Computed values

- diamond (carbon), N_C-H_i associate, charge 0, C3v symmetry, atom: the defect's N, with 1 H and 3 C as neighbours: DFT-r2SCAN maximum eigenvalue of the atom's 3×3 on-site Hessian block (all other atoms frozen) 51.6 eV/Å², on-site force constant along the intermediate principal axis (all other atoms fixed) 49.6 eV/Å², lowest eigenvalue of the single-atom Hessian (all other atoms frozen) 36.3 eV/Å²
- α-aluminum(III) oxide (R-3c), C_i defect, charge 0, C1 symmetry, atom: the defect's C, with 1 O and 2 Al as neighbours: DFT-r2SCAN maximum eigenvalue of the atom's 3×3 on-site Hessian block (all other atoms frozen) 49.1 eV/Å², on-site force constant along the intermediate principal axis (all other atoms fixed) 32.6 eV/Å², lowest eigenvalue of the single-atom Hessian (all other atoms frozen) 13.0 eV/Å²
- beta-Si3N4 (P63/m), Mg on Si's site next to Mg on Si's site, charge -2, C1 symmetry, atom: the defect's Mg, with 4 N as neighbours: DFT-r2SCAN (remark: the defect has a further local mode, which wasn't calculated; further local modes may be missing) maximum eigenvalue of the atom's 3×3 on-site Hessian block (all other atoms frozen) 24.6 eV/Å², on-site force constant along the intermediate principal axis (all other atoms fixed) 18.2 eV/Å², lowest eigenvalue of the single-atom Hessian (all other atoms frozen) 11.4 eV/Å²
- monoclinic hafnium(IV) oxide, C_O-W_Hf associate, charge -1, at a 4-fold site of O, C1 symmetry, atom: the defect's C, with 1 W, 3 Hf and 4 O as neighbours: DFT-r2SCAN maximum eigenvalue of the atom's 3×3 on-site Hessian block (all other atoms frozen) 39.0 eV/Å², on-site force constant along the intermediate principal axis (all other atoms fixed) 13.9 eV/Å², lowest eigenvalue of the single-atom Hessian (all other atoms frozen) 12.0 eV/Å²
- 4H-carborundum, Mg_Si-O_i associate, 4H polytype, charge 0, Cs symmetry, atom: the defect's O, with 1 C, 1 Si and 1 Mg as neighbours: DFT-r2SCAN maximum eigenvalue of the atom's 3×3 on-site Hessian block (all other atoms frozen) 54.6 eV/Å², on-site force constant along the intermediate principal axis (all other atoms fixed) 19.7 eV/Å², lowest eigenvalue of the single-atom Hessian (all other atoms frozen) 4.07 eV/Å²
- sinoite (disilicon dinitride oxide), Al_Si-V_O associate, charge +1, C1 symmetry, atom: the defect's Al, with 3 N as neighbours: DFT-r2SCAN maximum eigenvalue of the atom's 3×3 on-site Hessian block (all other atoms frozen) 42.1 eV/Å², on-site force constant along the intermediate principal axis (all other atoms fixed) 38.3 eV/Å², lowest eigenvalue of the single-atom Hessian (all other atoms frozen) 4.46 eV/Å²
- α-quartz silicon(IV) oxide (P3221), F_O-F_O associate, charge 0, C1 symmetry, atom: the defect's F with the longer distance to its nearest Si, with 1 Si as neighbours: DFT-r2SCAN (remark: the structure may be metastable in r2SCAN) maximum eigenvalue of the atom's 3×3 on-site Hessian block (all other atoms frozen) 31.9 eV/Å², on-site force constant along the intermediate principal axis (all other atoms fixed) 5.87 eV/Å², lowest eigenvalue of the single-atom Hessian (all other atoms frozen) 2.54 eV/Å²
- diamond cubic Si (Fd-3m), Au on Si's site next to N on Si's site, charge -1, Cs symmetry, atom: the defect's N, with 3 Si as neighbours: DFT-r2SCAN maximum eigenvalue of the atom's 3×3 on-site Hessian block (all other atoms frozen) 18.3 eV/Å², on-site force constant along the intermediate principal axis (all other atoms fixed) 18.1 eV/Å², lowest eigenvalue of the single-atom Hessian (all other atoms frozen) 5.52 eV/Å²